r2SCAN+rVV10 predicts that Br6 Sc1 Sn1 Tl1 (space group P312) (-0.75% uniaxial strain along [1-100]) has an E(ε) − E(0) of 0.038 meV atom⁻¹ and a uniaxial stress σ (positive in tension) of -0.044 GPa.

PET-OMat-S (machine-learned potential) predicts that Co1 Cs1 S2 (space group Immm) (remark: doubtful: it relaxed to a cell whose proportions differ from the given one's by over 8%) has a formation energy from the elements of -0.72 eV per atom.

r2SCAN gives Al1 N6 Sc2 Y3 (space group P3m1) a m_e* of 0.26 m0.

PET-MAD-S 1.6+D3(BJ) (machine-learned potential) gives Br2 Cl1 Ga1 (space group P1) a formation energy from the elements of -1.18 eV per atom.

HISS gives Nb2 V1 W3 (space group P4/mmm) a near-Fermi-level density of states (DOS, window half-width ≈ 0.2 eV) of 0.652 states/eV per atom.

PET-OMat-S (machine-learned potential) predicts that K2Li2TiSe4 (space group C2/m) has a VRH shear modulus G of 21.14 GPa, a Young's modulus E in the Hill approximation of 52.26 GPa, a Poisson's ratio ν_H in the Hill approximation of 0.236, a speed of sound (longitudinal, polycrystalline) of 4.155 km s⁻¹, a transverse sound velocity v_t of the polycrystalline aggregate of 2.443 km s⁻¹ and a θ_D from the mean sound velocity of 280.5 K.

DD-r2SCANH gives La3 S3 Se2 Te1 Tl3 (space group Cm) (+1.8% shear strain between [100] and [010]) a theoretical bandgap energy of 2.70 eV.

r2SCAN predicts that Mg3SSeTe (space group Cm) has an orientationally averaged electronic relative permittivity ε_r,∞ of 4.419 and a directionally averaged long-wavelength refractive index of 2.102.

PET-MAD-S 1.6 (machine-learned potential) gives Al1 Ba1 Ga2 Zn1 (space group I-4m2) a bulk modulus B of 51 GPa.

PBEsol gives Cd1 Mg1 O3 Zn1 (space group P-3m1) a lowest zone-center optical phonon frequency (negative if imaginary) of 57.42 cm-1.

PBEsol predicts that Ga2 Pd1 Pt3 Y2 (space group P3m1) has a theoretical bandgap energy of 0.00 eV.

PET-MAD-S 1.6 (machine-learned potential) predicts that Cl1 Li1 Na2 O1 (space group P4/mmm) has a lowest zone-center optical phonon frequency (negative if imaginary) of 123.8 cm-1.

PBEsol gives Cs1 I4 K1 Rb2 (space group Cmmm) a formation energy from the elements of -1.65 eV per atom.

GAM gives As3 B6 P1 Sb2 (space group P3m1) a formation energy from the elements of 0.27 eV per atom.

r2SCAN gives Bi1 Cl6 In1 Li2 (space group R-3) a calculated density of 3.153 g cm⁻³, an avg. NN distance r_NN of 2.633 Å, a unit-cell parameter a of 6.631 Å, a unit-cell parameter c of 22.84 Å and a Li-site bond length averaged over the 6 nearest neighbours of 2.611 Å.

r2SCAN gives Hf1 K2 Li2 Te4 (space group C222) an ε_s of 10.3.